Calculated properties

[DD-r²SCANH with spin-orbit coupling] MgSiXe4F14 [I4]: offset of the lowest direct gap above the band gap computed with DD-r²SCANH = 0.03 eV
[DD-r²SCANH with spin-orbit coupling] Be2GeO4 [I-42d]: offset of the lowest direct gap above the band gap computed with DD-r²SCANH = 0.01 eV
[DD-r²SCANH] sodium trisulfide [Pnma]: offset of the lowest direct gap above the band gap computed with DD-r²SCANH = 0.01 eV
[DD-r²SCANH with spin-orbit coupling] Li2TaNbRh2In2 [R3m]: offset of the lowest direct gap above the band gap computed with DD-r²SCANH = 0.22 eV
[DD-r²SCANH with spin-orbit coupling] BeAl2Se4 [Pmn21]: offset of the lowest direct gap above the band gap computed with DD-r²SCANH = 0.00 eV
[DD-r²SCANH with spin-orbit coupling] BaSbO3 [R-3]: offset of the lowest direct gap above the band gap computed with DD-r²SCANH = 1.16 eV
[DD-r²SCANH] BeAl2O4 [Pnma]: offset of the lowest direct gap above the band gap computed with DD-r²SCANH = 0.00 eV
[DD-r²SCANH with spin-orbit coupling] InGa2P3 [Imm2]: offset of the lowest direct gap above the band gap computed with DD-r²SCANH = 0.04 eV
[DD-r²SCANH with spin-orbit coupling] BaPbV2O7 [P21/c]: offset of the lowest direct gap above the band gap computed with DD-r²SCANH = 0.04 eV
[DD-r²SCANH with spin-orbit coupling] Ba2HfS4 [I4/mmm]: offset of the lowest direct gap above the band gap computed with DD-r²SCANH = 0.07 eV
[DD-r²SCANH with spin-orbit coupling] ordered LuI2.5Cl0.5 [F222]: offset of the lowest direct gap above the band gap computed with DD-r²SCANH = 0.05 eV
[DD-r²SCANH] ScAl(BO3)2 [R-3]: offset of the lowest direct gap above the band gap computed with DD-r²SCANH = 0.32 eV
[DD-r²SCANH with spin-orbit coupling] Cs4BaSr3As4O12 [P1]: offset of the lowest direct gap above the band gap computed with DD-r²SCANH = 0.08 eV
[DD-r²SCANH with spin-orbit coupling] CuAuAl2Te4 [I-42m]: offset of the lowest direct gap above the band gap computed with DD-r²SCANH = 0.00 eV
[DD-r²SCANH with spin-orbit coupling] n = 2 Ruddlesden–Popper Sr3Ti2O7: offset of the lowest direct gap above the band gap computed with DD-r²SCANH = 0.26 eV
[DD-r²SCANH with spin-orbit coupling] Mg2In4Se3S5 [P3m1]: offset of the lowest direct gap above the band gap computed with DD-r²SCANH = 0.00 eV
[DD-r²SCANH with spin-orbit coupling] lithium gallate [I-42d]: offset of the lowest direct gap above the band gap computed with DD-r²SCANH = 0.00 eV
[DD-r²SCANH with spin-orbit coupling] LaBe2B2O6F [Pmn21]: offset of the lowest direct gap above the band gap computed with DD-r²SCANH = 0.32 eV
[DD-r²SCANH] LiP [P3221]: offset of the lowest direct gap above the band gap computed with DD-r²SCANH = 0.58 eV
[DD-r²SCANH with spin-orbit coupling] KVWO6 [Cc]: offset of the lowest direct gap above the band gap computed with DD-r²SCANH = 0.30 eV
[DD-r²SCANH with spin-orbit coupling] ScSbO4 [Cmmm]: offset of the lowest direct gap above the band gap computed with DD-r²SCANH = 0.00 eV
[DD-r²SCANH] BeB2O4 [R-3]: offset of the lowest direct gap above the band gap computed with DD-r²SCANH = 0.00 eV
[DD-r²SCANH with spin-orbit coupling] Hg2VO3 [P-1]: offset of the lowest direct gap above the band gap computed with DD-r²SCANH = 0.72 eV
[DD-r²SCANH] A-type dysprosia (remark: 4f levels left out): offset of the lowest direct gap above the band gap computed with DD-r²SCANH = 0.31 eV
[DD-r²SCANH] Cs2SmReN4 [Pmn21] (remark: 4f levels left out): offset of the lowest direct gap above the band gap computed with DD-r²SCANH = 0.01 eV
[DD-r²SCANH with spin-orbit coupling] Ti3Sn7O20 [Cmmm]: offset of the lowest direct gap above the band gap computed with DD-r²SCANH = 0.00 eV
[DD-r²SCANH with spin-orbit coupling] Bi3TaO7 [C2221]: offset of the lowest direct gap above the band gap computed with DD-r²SCANH = 0.07 eV
[DD-r²SCANH with spin-orbit coupling] Cs2TlP7 [Cm]: offset of the lowest direct gap above the band gap computed with DD-r²SCANH = 0.10 eV
[DD-r²SCANH with spin-orbit coupling] BiV2SbO8 [C2]: offset of the lowest direct gap above the band gap computed with DD-r²SCANH = 0.23 eV
[DD-r²SCANH with spin-orbit coupling] gallium nitride [P42/mnm]: offset of the lowest direct gap above the band gap computed with DD-r²SCANH = 0.00 eV
[DD-r²SCANH with spin-orbit coupling] ZnB2Se4 [I-4]: offset of the lowest direct gap above the band gap computed with DD-r²SCANH = 0.07 eV
[DD-r²SCANH with spin-orbit coupling] chalcopyrite ZnGeP2 [I-42d]: offset of the lowest direct gap above the band gap computed with DD-r²SCANH = 0.18 eV